Simulation summary

SnAlSrH(11-20) slab [P3m1] / r2SCAN+rVV10 / surface formation energy 0.95 J/m²
Os4Sc11(110) slab [Fm-3m] / r2SCAN / surface formation energy 1.65 J/m²
ordered Hf0.5Ti0.5O2(101) slab [P2_12_12] / r2SCAN / surface formation energy 1.24 J/m²
AgCo2La6(011) slab [Immm], no spin / r2SCAN (remark: perhaps lowered by a distortion) / surface formation energy 0.77 J/m²
AlN(331) slab [F-43m] / r2SCAN (remark: may be polar) / surface formation energy 3.30 J/m²
Ti6CN2(113) slab [P4_2/mnm] / r2SCAN / surface formation energy 2.62 J/m²
USbAs(101) slab [P4/nmm] / r2SCAN+rVV10 / surface formation energy 1.07 J/m²
Nb5Ru [Cmmm], (010) surface / r2SCAN / surface formation energy 2.42 J/m²
SnPb3Te4(110) slab [P4/mmm] / r2SCAN+rVV10 / surface formation energy 0.31 J/m²
Ag16Sn7TcTe8S16 [Fmm2], (001) surface / r2SCAN+rVV10 (remark: may be polar) / surface formation energy 0.54 J/m²
Pd7MnCa2P3(101) slab [I-4m2] / r2SCAN / surface formation energy 1.30 J/m²
Rh3Ni2La(11-21) slab [P6/mmm], no spin / r2SCAN / surface formation energy 1.93 J/m²